First-principles data

At the RPBE//rev-vdW-DF2 level, Zn(C2H5)* + H* → Zn* + C2H6* on the Rh(111) surface (remark: this method puts whole depositions too far uphill) shows a reaction energy (each species adsorbed separately) of 0.02 eV.

At the optB88-vdW//rev-vdW-DF2 level, the ring opening of adsorbed cyclo[CCHCHCHCH] to adsorbed CHCHCHCCH on the Si-terminated (011) surface of IrSi (lattice parameters b < a < c) (remark: not checked against measurements) shows a reaction energy (each species adsorbed separately) of 0.14 eV.

At the RPBE//rev-vdW-DF2 level, the reaction CHCHCHCHCH* → CHCHCH* + C2H2* on Al/Rh-terminated RhAl(110) (remark: not checked against measurements) shows a reaction energy (each species adsorbed separately) of -0.06 eV.

At the rev-vdW-DF2 level, the reaction CHCCHCC* → CCCHCC* + H* on Al/Co-terminated CoAl(110) (remark: not checked against measurements) shows a reaction energy (each species adsorbed separately) of 0.23 eV.

According to HSE06-D3(BJ)//r2SCAN+rVV10, the reaction [C4H10N]H* + RuO4 → [C4H10N]ORuO2(OH)* at a full inhibitor layer of butylamine (bound by BuNH2 → C4H11N*; 1.7 per nm²) on amorphous Si3N4 with 4.3×10¹⁴ cm⁻² NH2 and 4.3×10¹⁴ cm⁻² NH (surface cell area 1.16 nm²) (remark: not checked against measurements; its edge-sharing tetrahedra may be unusually reactive; one patch of a glass that a learned potential made; the slab has a lower form) has a reaction energy (from the separated reactants to the adsorbed products) of -2.90 eV.

According to optB88-vdW//r2SCAN+rVV10, the reaction O-H* + MoO2(acac)2 → O-MoO(OH)(acac)2* (MoO2(acac)2 = bis(acetylacetonato)dioxomolybdenum) on amorphous TiO2 with 4.1×10¹⁴ OH/cm² (surface cell area 1.46 nm²) (remark: not checked against measurements; one patch of a glass that a learned potential made) has a reaction energy (from the separated reactants to the adsorbed products) of -1.41 eV.

At the optB88-vdW//rev-vdW-DF2 level, the splitting of adsorbed cyclo[CH(SiCl3)CHCHCHCH] into surface-bound Cp and SiCl3 fragments on the PtSi(011) slab terminated by silicon (cell edges b < a < c) (remark: not checked against measurements) shows a reaction energy (each species adsorbed separately) of 0.07 eV.

At the rev-vdW-DF2 level, Ru(C2H4)Cl(CO)3* → RuCl(CO)3* + C2H4* on Al-terminated RuAl(100) (remark: this method puts whole depositions too far uphill) shows a reaction energy (each species adsorbed separately) of -0.72 eV.